According to DFT (PBEsol), an α-In2Se3-type monolayer of In2S3 in its polar form (the polar form is taken with its fourfold metal below and sixfold above, in an applied vertical field D/ε0, positive upward, atoms held fixed) (remark: not checked against measurements) has an electronic polarizability per area α_⊥/ε_0 (from the slope of the potential step versus applied field) of 7.79 Å. At the transition-state theory on r2SCAN+rVV10 with PBEsol's prefactor level, an isolated Rh adatom at an Si-alloyed A-type step edge on Rh(111) (Si in alternate edge sites) (remark: this method missed its lab check on barriers; the adatom is metastable, as it's lower once it enters or rearranges the surface; the slab's magnetism may be an artefact; the added element's arrangement is assumed) shows a per-path rate constant for adatom hopping on the terrace at 25 °C of 2.1e+10 s⁻¹ and a per-path rate constant for adatom hopping on the terrace at 100 °C of 5.3e+10 s⁻¹. At the RPBE level, Co_6 on clean TiC(100) (most favorable adsorption geometry found, cluster unreacted with the surface) (remark: the same calculation in r2SCAN+rVV10 missed its lab check) shows an island binding energy per atom with respect to well-separated adatoms (> 0 if bound) of 0.86 eV, an excess energy per atom relative to the bulk metal of 0.92 eV, a binding energy per atom relative to free atoms (positive = bound) of 3.43 eV and a reaction energy for dissociation into adsorbed fragments of 3 and 3 atoms of 1.56 eV. At the PBE0-D3(BJ)//ωB97X-D3(BJ) level, the gas-phase dissociative electron attachment e⁻ + Mo(PhEt)(CO)2 → Mo(PhEt)(CO)⁻ + CO (PhEt: ethylbenzene) (remark: not checked against measurements) shows a 0 K thermochemical threshold energy of 1.47 eV. According to HISS, an H at an O vacancy site in amorphous Ga Zn oxide with Ga and Zn in the atomic ratio 2:1 (Fermi level at E_c, μ referenced to ½E[O2] and ½E[H2]) (remark: a learned potential made the glass; not checked against measurements; some of its traps are shallow in r2SCAN, and may ionise in a larger cell) has a formation energy spread (1σ) over sites at charge -1 of 0.52 eV. According to r2SCAN meta-GGA, hydrogen interstitial defect in amorphous In-Ga-Zn oxide of metal composition In:Ga:Zn = 1:2:1 (defect charge -1, H bridging Ga and Zn at 1.58 and 2.05 Å respectively, H to nearest O 2.40 Å) (remark: a learned potential made the glass; this method's wavenumbers just missed their lab check) has a highest harmonic vibrational frequency of H of 1807 cm-1 and a H Bader charge of -0.44 e. At the r2SCAN meta-GGA level, an O atom (bonded to 1 In, 1 Ga and 1 Zn; to 2 In, 1 Ga and 1 Zn without the defect; 2.64 Å from the defect) at an O vacancy holding one H (charge +1; as H on metal; the missing O was bonded to 2 In and 1 Zn; nearest metals In at 2.0 Å, In at 2.2 Å, Zn at 2.6 Å, Ga at 3.4 Å and Ga at 3.6 Å) in InGaZnO4 (amorphous) (remark: not checked against measurements; a learned potential made the glass; includes a lasting rearrangement of the glass; without the cell's charged background, about 0.2 eV higher per unit of positive charge; with the core hole its sign may differ) shows an initial-state contribution to the O 1s binding energy shift from the average over O atoms in the defect-free film of 0.12 eV and an initial-state ΔBE(O 1s) vs. the same atom without the defect of -0.04 eV. At the a collision-limit estimate on ωB97M-V//PBE0-D3(BJ) level, the gas-phase reaction LaCl3(PMe3) → LaCl3 + PMe3 (remark: not checked against measurements) shows a log10 of an upper bound on the high-pressure rate constant in s⁻¹ at 200 °C of 5.9, a log10 of an upper bound on the high-pressure rate constant in s⁻¹ at 300 °C of 8.1 and a log10 of an upper bound on the high-pressure rate constant in s⁻¹ at 400 °C of 9.7. At the harmonic transition-state theory on optB88-vdW//rev-vdW-DF2 level, Al(CH3)2* dissociation into Al(CH3)* and CH3* on Mo(110) (remark: the same calculation in rev-vdW-DF2 missed its lab check on barriers; no saddle, as the path falls straight to the products) shows a base-10 logarithm of the forward reaction rate constant in s⁻¹ at 200 °C of 12.1, a base-10 logarithm of the forward reaction rate constant in s⁻¹ at 300 °C of 12.1, a base-10 logarithm of the forward reaction rate constant in s⁻¹ at 400 °C of 12.1 and a log10 of the backward rate constant in site⁻¹ s⁻¹ at 300 °C and unit coverages of 6.6. According to ωB97M-V//ωB97X-D3(BJ), the homogeneous gas reaction AlF3 + SiCl2 → Al(SiCl2F)F2 (bond insertion) has a 298 K reaction enthalpy of -97.0 kJ mol⁻¹, a Gibbs free energy of the products relative to the reactants at 100 °C and 1 bar of -43.0 kJ mol⁻¹, a Gibbs free energy of the products relative to the reactants at 200 °C and 1 bar of -27.6 kJ mol⁻¹, a Gibbs free energy of the products relative to the reactants at 300 °C and 1 bar of -12.2 kJ mol⁻¹ and a Gibbs free energy of the products relative to the reactants at 400 °C and 1 bar of 3.1 kJ mol⁻¹. At the HSE06+rVV10 on r2SCAN+rVV10 geometries level, Cu single atom + V_S(top) + V_S(bottom), nearest pair, in free-standing 1T-HfS2 monolayer (remark: not checked against measurements) shows a through-sheet diffusion barrier from where the atom lands of 1.01 eV. According to r2SCAN-D4//ωB97X-D3(BJ), the gas-phase ion-pair formation e⁻ + Ir(MeCp)(C4H6) → Ir(C4H6)⁺ + MeCp⁻ + e⁻ (ligand: butadiene) (remark: not checked against measurements) has a 0 K thermochemical threshold energy of 10.10 eV. According to r2SCAN-D4//ωB97X-D3(BJ), dissociative electron attachment to gas-phase SbH2Br yielding SbHBr⁻ + H (remark: not checked against measurements) has a 0 K thermochemical threshold energy of 1.00 eV. According to r2SCAN+rVV10 on r2SCAN geometries, a single Sn atom inserted into an amorphous SiN:H network with 20 at.% H (E_F = (E_VBM + E_CBM)/2) (remark: not checked against measurements; the glass is a bond-switching model; no lower charge was tried; the guest binds to a flaw of the glass in some cells) has a preferred charge state of 0.00 e. According to r2SCAN meta-GGA, an O atom (bonded to 3 In; 3.54 Å from the defect) at an O vacancy (charge +2; the missing O was bonded to 4 In; nearest metals In at 2.3 Å, In at 2.4 Å, In at 2.4 Å, In at 2.8 Å and In at 3.4 Å) in a-In–Ga–Zn–O with cation ratio In:Ga:Zn = 10:1:1 (remark: such values missed their lab check; a learned potential made the glass; the sign means little, as η is near 1) has a ¹⁷O QCC (C_Q) of 2.50 MHz and an electric field gradient asymmetry parameter of 0.97. At the r2SCAN+rVV10 level, a full inhibitor layer of methanesulfonic acid (bound by MeSO3H + OH* → CH3SO3* + H2O) on amorphous HfO2 with 6.7×10¹⁴ OH/cm² (surface cell area 1.19 nm², 4.2 molecules nm⁻²) (remark: one patch of a glass that a learned potential made) shows a maximum opening diameter after the weakest-bound molecule is lost of 3.2 Å, a van der Waals surface coverage of 0.82, a maximum pinhole diameter of 2.7 Å and a mean vertical distance from the surface to the molecules' topmost atoms of 2.7 Å. At the ωB97M-V//ωB97X-D3(BJ) level, the process e⁻ + SnCl2(NH2) → SnCl2⁻ + NH2 (DEA, gas phase) (remark: not checked against measurements) shows a 0 K thermochemical threshold energy of -0.34 eV. According to harmonic transition-state theory on r2SCAN+rVV10//rev-vdW-DF2, SiHOC(CH3)(CHC(CH3)(O))* → acac* + SiH* on Ru(10-15) (acac: acetylacetonate) (remark: the same calculation in rev-vdW-DF2 missed its lab check on barriers; the saddle has no imaginary mode on a rigid slab; a lower path, on which other bonds change too, may exist; the barrier may be far too high, as the path may not begin at the reactant's lowest pose; the saddle is mainly another motion than the bond's breaking) has a log10 of the backward rate constant in site⁻¹ s⁻¹ at 300 °C and unit coverages of -4.4. According to PBEsol (partly with r2SCAN force constants) + T-matrix and Boltzmann transport, a Nb-for-C substitution (Nb_C) in 3C-silicon carbide (charge state +3, Nb relaxed off-center, resembling an interstitial–vacancy pair, free-carrier scattering neglected) (remark: the same calculation in r2SCAN missed its lab check on dopants that give free carriers; the defect's scattering is probably a little low; may not be converged in the phonon mesh) has a lattice thermal conductivity (LTC) with 1 × 10^17 defects/cm^3 at room temperature of 478 W/m-K, a lattice thermal conductivity (LTC) with 1 × 10^18 defects/cm^3 at room temperature of 441 W/m-K, a phonon thermal conductivity at room temperature and a defect density of 1 × 10¹⁹ cm⁻³ of 308 W/m-K and a κ_L at room temperature with 1 × 10²⁰ defects/cm³ of 140 W/m-K. At the optB86b-vdW on r2SCAN geometries level, Co dissolved in TiSi2 (titanium disilicide) (space group Fddd) (Δμ_i ≤ 0 and vacancy E_f ≥ 0 as the only bounds on the rich limits, no limits from other compounds) (remark: not checked against measurements) shows an equilibrium interstitial diffusion activation energy Q in the Ti-rich limit, measured from its lowest-energy site of 1.95 eV and an equilibrium interstitial diffusion activation energy Q in the Si-rich limit, measured from its lowest-energy site of 2.43 eV. According to r2SCAN meta-GGA, GaN (gallium(III) nitride) (space group P63mc) (wurtzite-type, uniaxial tensile stress ∥ [2-1-10] added to a fixed isotropic tension of 2 GPa, cell otherwise relaxed, stress and strain taken from the prestressed state) has a transverse strain perpendicular to the loading direction and to [0001] at 15% tensile strain of -5.0 %, a transverse strain perpendicular to the loading direction and to [0001] at 17.5% tensile strain of -5.8 %, a transverse strain perpendicular to the loading direction and to [0001] at 20% tensile strain of -6.8 %, a transverse strain perpendicular to the loading direction and to [0001] at 22.5% tensile strain of -7.8 %, a transverse strain perpendicular to the loading direction and to [0001] at 25% tensile strain of -9.0 % and a transverse strain perpendicular to the loading direction and to [0001] at 27.5% tensile strain of -10.6 %. At the PBE0-D3(BJ)//ωB97X-D3(BJ) level, the gas-phase dissociative electron attachment e⁻ + BMe2I → BMeI + CH3⁻ (remark: not checked against measurements) shows a 0 K thermochemical threshold energy of 4.40 eV. According to RPBE//r2SCAN+rVV10, the reaction Ge2H6(g) + H* → GeH3* + GeH4(g) (exchange with a surface group; the molecule's Ge atom gives one of its own H atoms to the leaving group, and takes the surface's) at a surface Si atom on H-covered Si(001)-2×1, strained by +3.0% in its plane (cell cross-section 2.51 nm² parallel to the surface) (remark: not checked against measurements) has a precursor-state adsorption energy before reaction (negative = bound) of 0.35 eV, a net reaction energy including product desorption, from separated reactants to separated products of 0.02 eV, a pre-desorption reaction energy, from separated reactants to adsorbed products of 0.17 eV and an energy required to desorb the gaseous product of -0.14 eV. According to ωB97X-D3(BJ), the reactant complex of the gas-phase ligand exchange AlH(CH3)2 + SiH2I2 → AlH(CH3)I + SiH2ICH3 (singlet) has a d(Al–C) for the bond broken by the reaction of 1.96 Å, a Mayer bond order for the aluminum–carbon bond that undergoes cleavage in the reaction of 1.07, a d(Si–I) for the bond broken by the reaction of 2.44 Å, a Mayer bond order for the silicon–iodine bond that undergoes cleavage in the reaction of 1.06, an Al–I separation for the bond created by the reaction of 2.88 Å and a MBO(Al–I) for the bond formed during the reaction of 0.29.